First-principles data

| compound | space group | functional | formation energy per atom [eV atom⁻¹] |
|---|---|---|---|
| ThIrC | P42/mmc | DFT (PBE) | -0.54 |